{"formula": "ScZrRe₃Al", "sg": "P6₃mc", "case": "(10-12) surface", "xc": "PBEsol", "surface energy [J m⁻²]": 2.73}
{"formula": "Co₂Be₃Si", "sg": "P4mm", "case": "(110) surface", "xc": "r2SCAN", "surface energy [J m⁻²]": 2.00}
{"formula": "AgCu2PSe4", "sg": "I-42m", "case": "(001) surface", "xc": "r2SCAN", "surface energy [J m⁻²]": 0.30}
{"formula": "Cs₂BiInS₄", "sg": "P2/c", "case": "(10-1) surface", "xc": "r2SCAN+rVV10", "surface energy [J m⁻²]": 0.28}
{"formula": "Hf₂Ta₄Rh₅Ir₂Sb₇", "sg": "C2", "case": "(30-1) surface", "xc": "r2SCAN", "remark": "may be polar", "surface energy [J m⁻²]": 1.74}
{"formula": "Ca₃MgTe₄", "sg": "R-3m", "case": "(01-15) surface", "xc": "r2SCAN+rVV10", "surface energy [J m⁻²]": 0.53}
{"formula": "SrAu₄Zn₂", "sg": "I4/mmm", "case": "(110) surface", "xc": "r2SCAN", "surface energy [J m⁻²]": 0.72}
{"formula": "ScAl₂BO₆", "sg": "Pnma", "case": "(010) surface", "xc": "r2SCAN", "surface energy [J m⁻²]": 1.40}
{"formula": "KLi₃In₄Te₈", "sg": "P-4", "case": "(110) surface", "xc": "r2SCAN+rVV10", "surface energy [J m⁻²]": 0.33}
{"formula": "Si₁₆C₁₅O", "sg": "Pm", "case": "(001) surface", "xc": "r2SCAN", "remark": "may be polar", "surface energy [J m⁻²]": 2.47}
{"formula": "Lu₅W₂N₅", "sg": "I4/mmm", "case": "(001) surface", "xc": "r2SCAN", "surface energy [J m⁻²]": 1.43}
{"formula": "PbZrO4", "sg": "P2/c", "case": "(11-1) surface", "xc": "r2SCAN", "surface energy [J m⁻²]": 1.06}
{"formula": "TlCuZn₁₄S₁₆", "sg": "I-42m", "case": "(101) surface", "xc": "r2SCAN", "remark": "may be polar", "surface energy [J m⁻²]": 0.56}
{"formula": "Ba₂MgO₃", "sg": "Immm", "case": "(015) surface", "xc": "r2SCAN", "surface energy [J m⁻²]": 0.38}
{"formula": "Tb₅Ag₂Sb", "sg": "I4/mcm", "case": "(001) surface", "xc": "r2SCAN+rVV10", "surface energy [J m⁻²]": 1.13}
{"formula": "BeCoAlO₄", "sg": "Pnma", "case": "(100) surface, no spin", "xc": "r2SCAN", "surface energy [J m⁻²]": 2.31}